Calculated properties

Task: estimate the HSE06@PBE result for rock-salt KH.
Answer: computed smallest direct gap 4.501 eV